Computed values

The removal of one surface atom as SiCl(g) on OH-capped Si(111) with 2.6 OH per nm² swapped for Cl (one OH on every top Si before exchange) (1.15 nm² cell) was studied in RPBE//r2SCAN+rVV10 (remark: not checked against measurements; an upper bound), where its lowest-energy removal cost among the sites examined, any ligands taken off the surface equals 4.99 eV. Within RPBE//r2SCAN+rVV10, the removal of one surface atom as NH3(g) on GaN(0001), with OH on three in four of the top Ga atoms and H2O on the rest, after adsorbing 1.9 HCl per nm² (1.05 nm² cell) (remark: not checked against measurements; a rebuilt layer, which a real surface needn't reach; an upper bound; the polar slab has an unscreened field; the starting surface has a lower form) is found to have a lowest-energy removal cost among the sites examined, any ligands taken off the surface of 0.37 eV.